DFT results

We ran r2SCAN+rVV10 on TiSi$_{2}$(010) [Fddd] grown on V$_{6}$Si$_{5}$(110) [Ibam] and found that its work of separation is 3.64 J/m², its shortest distance across is 2.35 Å and its contact potential is -0.353 eV.
We ran r2SCAN+rVV10 on MgTiO$_{3}$(0001) [R$\bar{3}$] grown on MgBr$_{2}$(0001) [P$\bar{3}$m1] and found that its work of separation is 0.303 J/m², its shortest distance across is 2.72 Å and its interface dipole is -0.524 eV.
We ran r2SCAN+rVV10 on Ba$_{2}$Nb$_{5}$O$_{9}$(001) [P4/mmm] grown on Cu(111) [Fm$\bar{3}$m], coincidence cell 2 and found that its work of separation is 1.38 J/m², its shortest distance across is 2.25 Å and its contact potential is -1.55 eV.
We ran r2SCAN+rVV10 on ZrMo$_{2}$(111) [Fd$\bar{3}$m] grown on Ru(10$\bar{1}$1) [P6$_{3}$/mmc], coincidence cell 2 and found that its work of separation is 5.99 J/m², its shortest distance across is 2.47 Å and its contact potential is -0.428 eV.